Calculations on D03-ordered triiron aluminide (at 2.5 GPa) with WC yield a magnetic moment of 1.41 μB/atom. When Fe3Al (Fm-3m) at ambient pressure is measured, the saturation moment per atom is 1.3 μB.